Computed values

formula; system; theory; remark; decadic logarithm of the forward rate coefficient in s⁻¹ at 200 °C; decadic logarithm of the forward rate coefficient in s⁻¹ at 300 °C; decadic logarithm of the forward rate coefficient in s⁻¹ at 400 °C
surface reaction HCOOH_ads → HCOO_ads + H_ads on Ir(111) with 2.9 × 10¹⁴ cm⁻² of preadsorbed CH2CHCH2; lateral cell area: 1.03 nm²; harmonic transition-state theory on RPBE//rev-vdW-DF2; the reactant is unbound in this method, so this means little; 11.7; 11.9; 12.0
the reaction Rh(acac)(cod)* → Rh(cyclo[CCH2CH2CHCHCH2CH2CH])(acac)* + H* on Rh(211) precovered with 5.6 CH3 per nm²; 1.78 nm² cell, acac: acetylacetonate, cod: 1,5-cyclooctadiene; harmonic transition-state theory on RPBE//rev-vdW-DF2; "may be too fast, as any rise to the separated fragments isn't counted; the reactant is unbound in this method, so this means little"; 12.3; 12.4; 12.4
the reaction AlH3(N(CH3)3)* → AlH2(N(CH3)3)* + H* on Ru(0001) precovered with 11.8 F per nm²; 1.02 nm² cell; harmonic transition-state theory on rev-vdW-DF2; "this method missed its lab check on clean surfaces' barriers; an adsorbed state may be short-lived; it may split as it lands; the saddle has no imaginary mode on a rigid slab; the saddle is mainly another motion than the bond's breaking; may be too fast, as any rise to the separated fragments isn't counted"; 12.2; 12.2; 12.2